gaseous GeF2(OH), name: difluoro(hydroxo)germanium
functional: ωB97X-D3(BJ)
Hirshfeld spin population on the hydroxo ligand: 0.15